DFT results

With DD-PBE0 on HSE06 geometries, we obtain for Ru_{Al} in wurtzite AlN (-2 charge state, S = 3/2, near-C3v symmetry) a total aluminum spin population of 0.24 electrons, a total nitrogen spin population of 0.50 electrons and a total ruthenium spin population of 2.26 electrons.

With PBEsol on HSE06 geometries, we obtain for the N_{O}-Si_{Al} complex in alpha-Al₂O₃ [R3̄c] (+1 charge state, S = 1/2, symmetry close to C1) a total aluminum spin population of 0.03 electrons, a total nitrogen spin population of 0.73 electrons, a total oxygen spin population of 0.24 electrons and a total silicon spin population of 0.00 electrons.